| Compound | Symmetry | Theory | Result |
|---|---|---|---|
| AlSbO4 | I41md | r2SCAN shifted to the HSE06 gap | long-wavelength refractive index 1.86; high-frequency relative permittivity 3.46; refractive index at a wavelength of 589 nm 1.89; long-wavelength birefringence 0.088; optical anisotropy Δn (589 nm) 0.088; constringence 48 |
| La2ONBr | C2/m | DFT (r2SCAN) | valence-band separation Ev1 − Ev2 0.10 eV |
| LaY2MgAu4 | R-3m | DFT (r2SCAN) | bulk modulus B0 70 GPa |
| half-Heusler TiNiPb | - | DFT (r2SCAN) | number of 3d electrons per titanium atom in filled states 2.9; occupied Ti 3d band center relative to the valence band maximum -1.59 eV; number of 3d electrons per nickel atom in filled states 8.8; occupied Ni 3d band center relative to the valence band maximum -2.20 eV; number of 6s electrons per lead atom in filled states 1.5; occupied Pb 6s band center relative to the valence band maximum -9.26 eV |
| La6Co2Ga | Immm | DFT (r2SCAN) | number of 4s electrons per gallium atom in filled states 1.2; occupied Ga 4s band centre relative to EF -5.88 eV; number of 4p electrons per gallium atom in filled states 2.1; occupied Ga 4p band centre relative to EF -1.38 eV |
| NaMnPuBr6 | P-31c | r2SCAN+U+rVV10 shifted to the HSE06 gap | long-wavelength refractive index 1.79; high-frequency relative permittivity 3.20; refractive index at a wavelength of 589 nm 1.82; long-wavelength birefringence 0.037; optical anisotropy Δn (589 nm) 0.041; constringence 39 |
| C5H10 | P21/c | r2SCAN+rVV10 | stiffness matrix element C44 5.8 GPa; stiffness matrix element C55 7.1 GPa; stiffness matrix element C66 7.9 GPa; stiffness matrix element C15 0.6 GPa; stiffness matrix element C25 -1.1 GPa; stiffness matrix element C35 -0.8 GPa |
| BaSrOTe | Cmcm | r2SCAN+rVV10 | valence-band separation Ev1 − Ev2 0.38 eV |